the reaction Si2Cl6* → 2 SiCl3* on Ni/Si-terminated NiSi(111) precovered with 0.6 iPr-dad per nm², 1.54 nm² cell, iPr-dad: 1,4-diisopropyl-1,4-diazabutadiene
functional: rev-vdW-DF2
remark: this method missed its lab check on clean surfaces' barriers; only an estimate, as no saddle converged
Ea from the adsorbed reactant: 0.43 eV
transition-state energy referenced to the vapor-phase reactant: -0.24 eV

the reaction NH3* → NH2* + H* on Ir(111) precovered with 2.9 CH2CHCH2 per nm², 1.03 nm² cell
functional: rev-vdW-DF2
remark: this method missed its lab check on clean surfaces' barriers
Ea from the adsorbed reactant: 1.12 eV
reverse barrier height, Eb,rev, from products at infinite separation on the surface: 1.08 eV
transition-state energy referenced to the vapor-phase reactant: 0.33 eV
transition-state energy relative to that on the clean surface, both referenced to the gas phase: 0.31 eV

AlH(CH3)2(ads) → Al(CH3)2(ads) + H(ads) on Al/Cu-terminated η2-CuAl(001) in the b < c < a axis setting
functional: r²SCAN+rVV10//rev-vdW-DF2
remark: the same calculation in rev-vdW-DF2 missed its lab check
Ea from the adsorbed reactant: 0.74 eV
transition-state energy referenced to the vapor-phase reactant: -1.29 eV

MoF6(ads) → MoF5(ads) + F(ads) on Mo(110) at a CO precoverage of 10.7 nm⁻², surface cell area 1.12 nm²
functional: RPBE//rev-vdW-DF2
remark: the reactant is unbound in this method, so this means little
Ea from the adsorbed reactant: 0.32 eV